| formula | case | functional | remark | ¹¹⁵In quadrupolar coupling constant C_Q [MHz] |
|---|---|---|---|---|
| indium gallium oxide (amorphous, 2 In per 1 Ga) | In atom (bonded to 6 O at 2.09 to 2.28 Å), pristine, quenched model 3 | LAK on r2SCAN geometries | such values missed their lab check, which had only other elements; a learned potential made the glass | 131 |